{"formula": "Hg1 Mg1 Te4 Zn2", "sg": "I-4, tetragonal", "xc": "PET-MAD-S 1.6+D3(BJ) (machine-learned potential)", "energy of formation [eV per atom]": -0.59}